Computed values

crystal  space group  case  theory  change in volume [%]
Ca2LaCP  P4mm  at 2 GPa  r2SCAN meta-GGA  -3.890
SnSi2Ge3  P3m1  at 1 GPa  DFT (PBEsol)  -1.407
ZrTi4Nb3N8  R3m  at 5 GPa  r2SCAN meta-GGA  -1.610
LiInO2  P4/mmm  at 15 GPa  rev-vdW-DF2  -8.646
SrFe2PbO6  P4/mmm  at 4 GPa  DFT-LDA  -2.145
Tl2Pb2CuO6  I4/mmm  at 7.5 GPa  DFT (PBE)  -7.354
Al₂BiLuO₆  P4/mmm  external pressure of 5 GPa  DFT (PBE)  -2.379
Pb₄S₃Se  R3̄m  external pressure of 6 GPa  DFT (PBE)  -9.098